First-principles data

| compound | symmetry | system | functional | remark | result | lab value |
|---|---|---|---|---|---|---|
| wurtzite Si₀.₅Ge₀.₅(112̄0) surface | - | 9.9 Å film with H-terminated surfaces | PBE0@PBE | - | calculated band gap 2.6 eV | Si0.5Ge0.5 (alloy, amorphous): optical gap 1.45 eV (film, hydrogenated a-Si,Ge:H, about 50 at.% Ge, glow discharge, Tauc plot) |
| AgCuIn₄ | #97 | - | PBEsol | - | density of states within about 0.4 eV of the Fermi level 0.395 states/eV per atom | - |
| ThCr2Si2-type As₂LaPd₂(100) surface | - | 8.5 Å thin film | LDA | doubtful | density of states within about 0.2 eV of the Fermi level 0.504 states/eV per atom | - |
| HfTiSi2 | Pmc21 | (010) surface, 10.2 Å film | PBEsol | - | mean distance to the nearest neighbour 2.496 Å; distance between the film's outermost nuclei 9.259 Å; shortest distance between two atoms 2.372 Å | - |